{"formula": "LiMnBO3", "sg": "P-6", "case": "neutral fluorine in an interstitial position (F_i), 36-site supercell, all Δμ = 0 relative to the elemental phases", "xc": "r2SCAN", "remark": "not the ground state; doubtful: the cell isn't fully relaxed", "formation energy [eV]": -2.12}
{"formula": "SrRh2SiGe", "sg": "I4mm", "case": "neutral germanium vacancy (VGe), 25-site supercell, all Δμ = 0 relative to the elemental phases", "xc": "HSE06", "remark": "doubtful: it includes the strain energy of another functional's geometry", "formation energy [eV]": 2.80}
{"formula": "NbWSi3C5", "sg": "P3m1", "case": "neutral carbon vacancy (VC) (site 3 of 5), 40-site supercell, all Δμ = 0 relative to the elemental phases", "xc": "BEEF-vdW", "remark": "doubtful: it includes the strain energy of another functional's geometry", "formation energy [eV]": 3.21}
{"formula": "HfPt4In", "sg": "P21/m", "case": "neutral indium-on-hafnium antisite defect (InHf), 24-site supercell, all Δμ = 0 relative to the elemental phases", "xc": "PBEsol", "formation energy [eV]": 2.62}